DFT results

With GAM, we obtain for In3GaP3As (Amm2) a volume of 26 Å³ per atom.
With DFT (LDA), we obtain for tetragonal Zr4Al (I4/m) a volume of 20 Å³ per atom.